Calculations on Ir(hfac)(CO)2 adsorbed on Ir(111) precovered with 4.3 C2H5 per nm² (1.61 nm² cell, hfac: hexafluoroacetylacetonate) with rev-vdW-DF2 yield a d_C–F of the adsorbed species of 1.35 Å.